First-principles data

r²SCAN+rVV10 run on Ba2SnBi2 (100) surface [Cmc2_1], 9.4 Å film finished: E_vac − E_CBM = 2.49 eV
PBEsol run on YbH2O2Cl (010) surface [P2_1/m], 7.0 Å film finished: γ_surf = 0.53 J/m2
HSE06 run on LaScAgGa, (110) slab, about 13 Å thick, with Sn for the outermost Ga finished: theoretical band gap = 0.00 eV
HISS run on Au7Ag2In2 [C2/m], point defect Va_Au^{×} (11-fold site), 33-atom cell finished: density of electronic states g(E) within roughly 0.4 eV on either side of the Fermi level = 0.254 states/eV per atom
PBEsol run on Be2Ru (10-10) surface [P6_3/mmc], 11.2 Å film finished: γ_surf = 3.20 J/m2
HSE06 run on HfTa3Si2 [Fmm2], neutral Hf-on-Ta antisite (next to 4 Hf, 4 Si and 7 Ta), 36-atom cell, from the pure elements (remark: doubtful: it includes the strain energy of another functional's geometry) finished: energy of formation = -0.16 eV
LDA (VWN) run on CaMgCu [P4/nmm] finished: density of electronic states g(E) within roughly 0.4 eV on either side of the Fermi level = 0.588 states/eV per atom
PBE0 run on hexagonal CrSi2, point defect S_Cr, 1 in 9 finished: theoretical largest energy gap near the Fermi level = 0.987 eV, theoretical gap between the highest occupied and lowest unoccupied levels = 0.987 eV [experiment: undoped CrSi2 (C40, P6222): band gap 0.35 eV (single crystal)]
HSE06 run on Hf2TaMoSi2 [Pmn2_1], point defect Va_Si^{×} (next to 5 Hf, 1 Mo and 3 Ta), 24-atom cell, from the pure elements (remark: doubtful: it includes the strain energy of another functional's geometry) finished: energy of formation = 4.57 eV
r²SCAN+SOC run on PdAgSn4 (101) surface [P4/mmm], 11.4 Å film finished: E_vac − EF = 4.29 eV
r2SCAN run on LaPdAuIn (11-20) surface [R3m], 4.7 Å film finished: avg. NN distance rNN = 2.711 Å, separation of the film's two opposite outermost atomic planes = 2.637 Å, minimum interatomic distance = 2.595 Å
HSE06 run on CaLaPt4Sn2 [P-6m2], point defect Cd_Sn, 1 in 8 finished: density of electronic states g(E) within roughly 0.4 eV on either side of the Fermi level = 0.403 states/eV per atom
OFR2 run on HgWO4 [C2/c], point defect Zn_Hg, 1 in 4 (remark: doubtful: it includes the strain energy of another functional's geometry) finished: substitutional energy = -1.80 eV
PET-OMat-S (machine-learned potential) run on Ir4Pt4CuNi5 [P-1] finished: volume = 13.4 A^3/atom
PBEsol run on Ca2SnO4 [Pbam], point defect Gd_Ca, 1 in 8 finished: cell parameter a = 5.748 Å, b-axis length = 9.674 Å, lattice parameter c = 3.303 Å, ⟨dNN⟩ (dopant site, 7-fold coordination) = 2.388 Å, relative change in volume per atom = 1.594 %
PBEsol run on Mg3ZnO4 [Imm2], Al substituting for Zn, 1 in 8 finished: theoretical largest energy gap near the Fermi level = 2.386 eV, theoretical gap between the highest occupied and lowest unoccupied levels = 0.000 eV
r2SCAN run on Mn2Ga2Si (0001) surface [P-3m1], 10.0 Å film finished: γ_surf = 1.54 J/m2
PBEsol run on stishovite (SiO2), (100) surface, 4.2 Å film finished: γ_surf = 1.25 J/m2 [experiment: SiO2 (phase not stated): mean surface energy 0.287 J/m²]
HSE06 run on Pt2Cu (0001) surface [R-3m], 13.2 Å film (remark: doubtful: it includes the strain energy of another functional's geometry) finished: γ_surf = 0.95 J/m2
SevenNet-l3i5 (machine-learned potential) run on Bi3GaO6 [P21/c] finished: E_form = -1.30 eV/atom
PBEsol run on Ba3Ca (110) surface [P4/mmm], 13.5 Å film finished: density of electronic states g(E) within roughly 0.2 eV on either side of the Fermi level = 1.530 states/eV per atom
r2SCAN run on CaYAgAl [F-43m], (110) surface, 5.1 Å film finished: avg. NN distance rNN = 2.943 Å, separation of the film's two opposite outermost atomic planes = 3.518 Å, minimum interatomic distance = 2.855 Å
rVV10 run on 1T-NbSe2, point defect Sc_Nb, 25% Sc finished: density of electronic states g(E) within roughly 0.4 eV on either side of the Fermi level = 0.490 states/eV per atom
HSE06 run on Mg2CdZn5O8 [P3m1] finished: theoretical largest energy gap near the Fermi level = 1.710 eV, theoretical gap between the highest occupied and lowest unoccupied levels = 1.710 eV
PBEsol run on FrTlCl3, (110) slab, about 8 Å thick, with F for the outermost Cl finished: theoretical smallest direct gap = 2.357 eV
HSE06 run on Zn3Sb2 (100) surface [P-1], 12.7 Å film finished: ionization energy = 4.69 eV
r²SCAN+SOC run on 4Hb-TaSe2 [P63/mmc], S substituting for Se (site 2 of 2), 1 in 32 (remark: doubtful: the cells may differ in a second way, such as a distortion that only some of them made, so their differences needn't come from the stated change) finished: density of electronic states g(E) within roughly 0.4 eV on either side of the Fermi level = 0.486 states/eV per atom
r2SCAN run on Yb3Si5 [P31m], Zn substituting for Si (3-fold site), 1 in 15 (remark: doubtful) finished: density of electronic states g(E) within roughly 0.4 eV on either side of the Fermi level = 3.917 states/eV per atom
r2SCAN run on Zr3O2 (10-11) surface [R-3c], 11.5 Å film finished: density of electronic states g(E) within roughly 0.2 eV on either side of the Fermi level = 0.485 states/eV per atom
HISS+SOC run on Ba2Cu2Cd2S5 (100) surface [C2/m], 19.9 Å film finished: E_vac − E_CBM = 2.02 eV
HSE03 run on Rb4OBr2 [I4/mmm] finished: theoretical smallest direct gap = 1.506 eV
mBEEF run on MgAgSe2O6 [C2/m], Sb substituting for Se, 1 in 6 (remark: doubtful: the average over energy may be far from the value at the Fermi level itself, and can even change the other way) finished: density of electronic states g(E) within roughly 0.4 eV on either side of the Fermi level = 0.287 states/eV per atom